GeSe₂ (amorphous), reaction Ge-Se + HF → Ge-F + H-Se of one molecule with one Ge-Se bond, for the bond with the lowest-energy transition state found by r²SCAN on r²SCAN+rVV10 geometries (remark: barely checked against measurements; a learned potential made the glass; probably about 0.2 eV too low, to judge by coupled cluster on molecules) → activation energy relative to the molecule's lowest-energy state next to the bond 0.50 eV
α-cristobalite SiO₂(101) with a single-silanol surface concentration of 4.9 × 10¹⁴ cm⁻², reaction O-WF5* + iPrOH → O-WF4(OiPr)* + HF (co-reactant's ligand exchange; following O-H* + WF6 → O-WF5* + HF; the grafted W is bonded to one O of the surface), in-plane supercell area of 1.63 nm² by HSE06-D3(BJ)//r²SCAN+rVV10 with a ωB97M-V cluster correction (remark: r2SCAN+rVV10 missed its lab check on barriers) → energy barrier relative to the adsorbed reactants 1.11 eV, ΔETS (vs. separated reactants) 0.16 eV, Ea,rev (from adsorbed products) 0.77 eV
uncovered GaAs (110) crystal face, etch step CHF3(g) → CHF2 (on 1 As) + F (on 1 Ga) (CHF3 breaking its C-F bond), simulation cell of 1.35 nm² by r²SCAN+rVV10 (remark: not checked against measurements) → activation barrier relative to the adsorbed reactants 1.20 eV, ΔETS vs. isolated reactants 0.91 eV, reverse activation energy 1.59 eV, overall energy barrier (largest rise from any state to a later one) 1.20 eV
hydrogen-terminated AlN(0001) surface, reaction H2O(g) + H* → OH* + H2(g) (exchange with a surface group; the molecule's H atom bonds to the surface group's H atom, and the rest of the molecule stays on the surface) at a surface Al atom, 75% H coverage of the top-layer atoms, lateral cell area 1.00 nm² by ωB97M-V//r²SCAN+rVV10 (remark: not checked against measurements; a higher saddle may lie on the way; the saddle covers only a later part of the step; the saddle may be that of another motion) → activation barrier relative to the adsorbed state 0.49 eV, energy of the transition state above the separated reactants -1.67 eV
(0001) face of β-Si₃N₄ bearing 6.0 NH₂ and 6.0 NH per 100 Å², reaction N-SiF3* + NH3 → N-SiF2(NH2)* + HF (co-reactant's ligand exchange; following N-H* + SiF4 → N-SiF3* + HF; the grafted Si is bonded to one NH of the surface), in-plane supercell area of 1.50 nm² by r²SCAN+rVV10 (remark: this method missed its lab check on barriers) → energy barrier relative to the adsorbed reactants 0.85 eV, ΔETS (vs. separated reactants) 0.30 eV, Ea,rev (from adsorbed products) 0.25 eV, overall energy barrier including desorption (largest rise from any state to a subsequent one) 1.46 eV
(2×1) oxygen-covered Mo(110) surface at half-monolayer coverage in threefold sites, reaction MoO2Cl2 → MoO2Cl* + Cl* (dissociative adsorption), A = 1.12 nm² per surface cell by RPBE//r²SCAN+rVV10 (remark: r2SCAN+rVV10 missed its lab check on barriers; a lower path may exist; a structure isn't fully relaxed; its electronic state is in doubt; other bonds change too; the path was followed in a higher electronic state) → ΔE‡ (from the start of the path) 0.57 eV
hydroxylated β-Ga₂O₃(010) surface (5.8 terminal OH nm⁻², 5.8 bridging OH nm⁻²), reaction O-InMe(dmp)* + H2O → O-In(OH)(dmp)* + CH4 (co-reactant's ligand exchange; following O-H* + InMe2(dmp) → O-InMe(dmp)* + CH4; the grafted In is bonded to two OH of the surface; dmp = 3-dimethylaminopropyl), A = 1.37 nm² per surface cell by HSE06-D3(BJ)//r²SCAN+rVV10 (remark: r2SCAN+rVV10 missed its lab check on barriers; a higher saddle may lie on the way; the barrier may be largely the molecule's release from another site) → activation barrier relative to the adsorbed state 1.49 eV, energy of the transition state above the separated reactants 0.74 eV, activation energy of the reverse reaction starting from the adsorbed products 1.61 eV
hydroxylated monoclinic-phase HfO₂(001) at 7.6 bridging OH per nm², reaction O-AlMe2* + H2O → O-AlMe(OH)* + CH4 (co-reactant's ligand exchange; following O-H* + AlMe3 → O-AlMe2* + CH4; the grafted Al is bonded to two O and one OH of the surface), in-plane supercell area of 1.06 nm² by rev-vdW-DF2//r²SCAN+rVV10 (remark: r2SCAN+rVV10 missed its lab check on barriers; the barrier may be largely the molecule's release from another site) → energy barrier relative to the adsorbed reactants 1.08 eV, ΔETS (vs. separated reactants) 0.09 eV, Ea,rev (from adsorbed products) 1.80 eV
otherwise clean GaP(110), reaction CH3* → CH2* + H* (decomposition of an adsorbed fragment; the group's H moves to a surface P atom that is three or more bonds from its site, and its C atom bonds to a surface Ga atom that is two bonds from its site) at two bonded surface atoms (Ga-CH3 and P-H), 1.25 nm² cell by HSE06-D3(BJ)//r²SCAN+rVV10 (remark: r2SCAN+rVV10 missed its lab check on barriers) → reaction barrier 3.12 eV, reverse activation energy 0.89 eV
Si(100)-(2×1):H with one H per dimer atom, etch step (*Si)2(*SiH)Si• + SF6(g) → (*Si)2(*SiH)SiF + SF5(g) (the dangling bond taking F from SF6), simulation cell of 1.18 nm² by RPBE//r²SCAN+rVV10 (remark: r2SCAN+rVV10 missed its lab check on barriers; semilocal DFT tends to lower or remove radicals' barriers) → activation barrier relative to the adsorbed reactants -0.03 eV, ΔETS vs. isolated reactants 0.15 eV, reverse barrier height measured from the adsorbed product state 1.85 eV, overall energy barrier (largest increase from any state to a subsequent one, including desorption) 0.18 eV
Cl-covered GaN(0001) having three Cl atoms for each four uppermost Ga, etch step *GaCl + HCl(g) → *GaCl-Cl + H (on 1 N), where Cl is shared with Ga and Ga (HCl splitting its H-Cl bond), 1.05 nm² cell, Ga site starting with 1.94, 1.95 and 1.97 Å bonds to N and one 2.17 Å bond to Cl by RPBE//r²SCAN+rVV10 (remark: not checked against measurements; a higher saddle may lie on the way; a lower path may exist; the polar slab has an unscreened field; the saddle covers only a later part of the step) → activation barrier relative to the adsorbed state 2.98 eV, ΔETS (relative to the separated reactants) 3.03 eV, overall barrier (largest rise from any state to a later one) 3.03 eV
slab of Ge(111) whose top-layer atoms are each capped with one H, etch step (*Ge)SiHCl2 → *GeH + SiCl2(g) (SiCl2 leaving), simulation cell of 1.25 nm² by RPBE//r²SCAN+rVV10 (remark: r2SCAN+rVV10 missed its lab check on barriers) → E_act 1.91 eV, overall energy barrier (largest increase from any state to a subsequent one, including desorption) 1.91 eV